Calculated properties

Compound & Symmetry & Case & Functional & Remark & Electron effective mass [m_e] \\
\hline
Ca4Mg2As2BiSb & No. 8 & - & LAK & - & 0.33 \\
PbSb2O6 & P-31m & - & DFT-r2SCAN & - & 0.41 \\
Rb3K2LiSb2 & No. 166 & - & WC & - & 0.12 \\
Pb2MgS3 & No. 38 & - & DFT-PBEsol & - & 0.21 \\
Ca2BiNbO6 & No. 12 & -3% uniaxial strain along [010], other dimensions held & DFT-PBEsol & doubtful & 0.47 \\
RbInBiH & No. 156 & on the lattice of RbGaBiH & DFT-PBEsol & - & 0.04 \\
Si3H10Cl2N2O4 & No. 2 & - & HSE06+D3(BJ) & doubtful: the cell isn't fully relaxed & 2.02 \\
IBr3 & No. 2 & on the lattice of ICl3 & rev-vdW-DF2 & doubtful & 0.38 \\
Hf3TiO8 & Cmmm & - & DFT-HSE06 & - & 1.48 \\
Ga4TeSeS2 & - & two-dimensional crystal, +1.5% uniaxial strain along a shortest lattice vector & DFT-PBEsol & - & 0.21 \\
Al2TeS4 & C2/m & +4.5% shear strain between [010] and [100] & HSE06+D3 & - & 0.42 \\
Bi2TeO6 & Cmce & - & TASK & - & 0.54 \\
C8H2Cl4O4 & C2/m & at 6 GPa & HSE06+D3 & doubtful & 1.92 \\
LuGaH4F2 & No. 139 & - & vdW-DF & - & 0.35 \\
orthorhombic GeS & Pnma & +1.8% shear strain between [100] and [010] & optB88-vdW & doubtful: the differences between the cells may be largely numerical noise or rounding & 0.29 \\
MgPb4SSe4 & No. 87 & -1% biaxial strain in the (001) plane & DFT-HSE06 & - & 0.21 \\